Computed values

crystal & system & method & remark & E_bind(H) w.r.t. H_i 5.8 Å into Al0.25Ga0.75N, positive if bound, EF at CBM(Al0.25Ga0.75N) [eV] \\
\hline
Si on Ga's site with added H near the interface of Si3N4 on the polar faces of Al0.25Ga0.75N & 3.2 Å into the Al0.25Ga0.75N from interface 1, the metal face, (0001), of Al0.25Ga0.75N against Si3N4 & r²SCAN & one site in one model; not checked against measurements & 0.45 \\